We ran r²SCAN+rVV10 on the 6-cation-layer free-standing (0001) slab of hexagonal wurtzite GaN (P63mc) (2×2 cell, with 3 × (Cl⁻ added on the positive face and H⁺ added on the negative face) per 35 Å² cell) (remark: not checked against measurements) and found that its diagonal component of the surface stress tensor along the 6.37 Å cell edge (tension positive) is 0.21 N/m, its τ_⊥ (surface stress normal to the 6.37 Å cell edge, tension positive) is 0.51 N/m and its magnitude of the shear component of the surface stress along the 6.37 Å axis is 0.26 N/m.